Calculated properties

With DFT (PBEsol), we obtain for the hexagonal ScAuIn (11-20) surface (P-6m2) (4.7-Å-thick slab) a work function of 4.2 eV.
Calculations on the hexagonal CaNbB4 (11-20) surface (P6/mmm) (9.3-Å-thick slab) with DFT (PBEsol) yield a surface energy of 2.8 J/m2.
With r²SCANh, we obtain for Cs_K (site 2 of 2) in monoclinic K2Cu2GeS4 (P2/c) (1/8 substitution) a computed widest gap near the Fermi level of 2.459 eV and a computed gap between filled and empty levels of 2.459 eV. Measurements on undoped K2Cu2GeS4 (monoclinic) find a band gap of 2.3 eV (single crystal).
With DFT (PBEsol), we obtain for tetragonal CoRuNiGa3 (I4/mmm) a density of 9.637 g/cm³, a mean distance to the nearest neighbour of 2.511 Å, a lattice constant a of 4.148 Å, a lattice constant c of 17.14 Å, a mean distance from Co to its 8 nearest neighbours of 2.527 Å and a mean distance from Ru to its 8 nearest neighbours of 2.527 Å.
Calculations on neutral Al_Nb (14-fold site) in tetragonal Nb3Ru4Al (P4/mmm) (32-atom supercell, elemental reference states) with DFT (PBEsol) yield a formation energy of -1.7 eV.
Calculations on KTlCl2 (R3m) with DFT (PBEsol) yield a bulk modulus of 20 GPa.
With r²SCAN+rVV10, we obtain for monoclinic K5AuCl4 (C2/m) a volume of 31 Å³/atom.
With HSE06 hybrid DFT, we obtain for a (001)-oriented surface of cubic TlAt (thallium(I) astatide) (Fm-3m) (7.0-Å-thick slab) (remark: doubtful: the k-points may have missed a band edge, or a crossing of bands) a computed band gap of 2.9 eV.
Calculations on Cl substituting for O in Y3O (R-3c) (1 in 8) with HSE06 hybrid DFT yield a density of states within about 0.4 eV of the Fermi level of 0.799 states/eV per atom.
Calculations on the trigonal CaScPt2Ga2 (11-20) surface (P-3m1) (8.7-Å-thick slab) with r2SCAN meta-GGA yield a surface energy of 1.4 J/m2.
Calculations on hexagonal VGe2 (vanadium digermanide) (P6222) with PET-OMat-S (machine-learned potential) yield a shear modulus (Hill average) of 90.72 GPa, a Young's modulus (Hill average) of 221.0 GPa, an elastic constant C11 of 233.6 GPa, an elastic constant C12 of 50.17 GPa, an elastic constant C13 of 83.58 GPa and an elastic constant C33 of 289.3 GPa.
With optB88-vdW, we obtain for Li_Mo in 2H-molybdenum(IV) sulfide (P63/mmc) (1/8 substitution) a largest spin moment on one atom of 0.109 μB.
With optB88-vdW, we obtain for neutral V_Mg in tetragonal Mg2AuIn (P4/mmm) (32-atom simulation cell) a density of states within about 0.4 eV of the Fermi level of 0.340 states/eV per atom.
With HSE06 hybrid DFT, we obtain for neutral V_Al (site 6 of 6) in rhombohedral Al6BP7 (R3m) (56-atom simulation cell) (remark: doubtful) a net spin moment of the cell of 0.500 μB and a largest spin moment on one atom of 0.163 μB.
Calculations on In substituting for Mn in cubic perovskite TlMnCl3 (Pm-3m) (1 in 6) with PBEsol+DMFT yield a largest lasting moment of a d shell in the paramagnet of 4.850 μB and a largest instantaneous moment of a d shell of 4.865 μB.
Calculations on Bi_Si in cubic Ba3SiO5 (tribarium silicate) (P-43m) (1/4 substitution) with OFR2 yield a net spin moment of the cell of 1 μB and a largest spin moment on one atom of 0.170 μB.